DFT results

Formula  Symmetry  Case  Functional  Result
hexagonal V2TaMoS8  P-6m2, No. 187  under biaxial strain of +2.25% in the (0001) plane  revTPSS  electronic density of states near the Fermi level (within about 0.4 eV) 0.386 states/eV per atom; spin polarization near the Fermi level -22.76 %; maximum local spin moment 0.856 μB
BeVMn  Ama2  +0.5% biaxial strain in the (001) plane  AM05  electronic density of states near the Fermi level (within about 0.4 eV) 0.835 states/eV per atom
rhombohedral CuInI4  R-3m, No. 166  under biaxial strain of +1.5% in the (0001) plane  PBE+D3(BJ)  electronic density of states near the Fermi level (within about 0.4 eV) 0.798 states/eV per atom; energy difference ΔE with respect to the unstrained lattice 2.320 meV atom⁻¹; ⟨σ∥⟩ (tension positive) 0.699 GPa
hexagonal Fe3TlTe3  P63/m, No. 176  [0001] axis strained uniaxially by +2.4%  r2SCAN  electronic density of states near the Fermi level (within about 0.4 eV) 0.690 states/eV per atom; spin polarization near the Fermi level -1.76 %; maximum local spin moment 2.563 μB